DFT results

interstitial zinc near the interface between amorphous Al₂O₃ and the underlying amorphous InGaZn₄O₇, 5.5 Å into the amorphous Al2O3 from interface 1, bonded to 4 O at charge +2 / TASK (remark: one site in one model; shallow levels aren't counted; includes a wider rearrangement of the stack; the defect moves or rebonds away from this site) / lowest-formation-energy charge state across the whole amorphous InGaZn₄O₇ band gap: 2 e